Simulation summary

tetragonal ordered GeS₀.₂₅Se₀.₅Te₀.₂₅ (space group #99) by mTASK (remark: doubtful: the gap is so narrow that the bands may be inverted) => mean electron mass 0.15 electron masses
Ga2AlAs2Sb (space group P3m1) by HSE06 hybrid DFT => mean electron mass 0.07 electron masses
orthorhombic La1 O4 Ta1 (space group #61), biaxially strained by +2.4% in the (001) plane by DFT (PBEsol) => mean electron mass 0.71 electron masses
CeNF (space group R-3m), +1.8% shear strain between [1-100] and [0001] by HSE06 hybrid DFT (remark: doubtful) => mean electron mass 4.65 electron masses
wurtzite ZnSe (space group P63mc), -2.25% uniaxial strain along [1-100] by DFT (PBEsol) => mean electron mass 0.10 electron masses [experimental value: unstrained ZnSe (F-43m): electron mass = 0.137 m_e (bare mass, polaron effect removed, cyclotron resonance)]
monoclinic Pb6 S1 Te5 (space group #12), biaxially strained by +1% in the (010) plane by r2SCAN meta-GGA => mean electron mass 0.16 electron masses
rhombohedral I6 In2 Na1 Y1 (space group #146) by HSE06 hybrid DFT => mean electron mass 1.39 electron masses
rhombohedral Br1 Cl2 Rb1 (space group #166), biaxially strained by -1% in the (0001) plane by HSE06 hybrid DFT => mean electron mass 0.98 electron masses
rhombohedral Cu6 F8 Sr1 (space group #148) by DFT (PBEsol) => mean electron mass 1.09 electron masses
triclinic CH₂N₄ (space group #1) by HSE12s => mean electron mass 1.63 electron masses
orthorhombic Pb1 Rb2 Te2 (space group #72), biaxially strained by -0.75% in the (001) plane by HSE06 hybrid DFT (remark: doubtful) => mean electron mass 0.90 electron masses
hexagonal Cs1 Te4 Tl1 Y2 (space group #187), +2.4% biaxial strain in (0001), no Poisson relaxation by HSE06 hybrid DFT => mean electron mass 0.55 electron masses
trigonal Cl6 Mo1 (space group #162) by mBJ => mean electron mass 1.88 electron masses
Na2InBiI6 (space group R3) by rSCAN (remark: doubtful) => mean electron mass 0.63 electron masses
C8H10FNO (space group P-1) by DFT-LDA => mean electron mass 3.44 electron masses
Pb2MgSe3 (space group Immm), +3% biaxial strain in the (001) plane, other dimensions held by DFT (PBEsol) (remark: doubtful) => mean electron mass 0.18 electron masses
rhombohedral ordered Mg₀.₂Zn₀.₈Se₀.₄Te₀.₆ (space group #160) by DFT-LDA => mean electron mass 0.09 electron masses
Na2GaI3 (space group C2/c) by r2SCAN meta-GGA (remark: doubtful) => mean electron mass 0.52 electron masses
orthorhombic Ba1 O5 Ti2 (space group #62), biaxially strained by -0.75% in the (100) plane by r2SCAN meta-GGA => mean electron mass 2.01 electron masses
C6H18Cr2N12 (space group R-3), -0.8% uniaxial strain along [1-100] by r2SCAN+rVV10 (remark: doubtful) => mean electron mass 3.90 electron masses
orthorhombic F1 Nb2 O7 Sb1 (space group #65), biaxially strained by -1.5% in the (001) plane by HSE06 hybrid DFT (remark: doubtful) => mean electron mass 0.37 electron masses
triclinic C₄H₂₀B₄F₂N₂O₆ (space group #2), at p = 3 GPa by rev-vdW-DF2 => mean electron mass 2.69 electron masses
tetragonal Mg2 Pb1 Te5 Zn2 (space group #119), at the lattice parameters of Mg₂CdZn₂Te₅ by DFT (PBEsol) (remark: doubtful) => mean electron mass 0.31 electron masses
trigonal Hf1 S8 W2 (space group #164) by r2SCAN+D3(BJ) (remark: doubtful) => mean electron mass 0.79 electron masses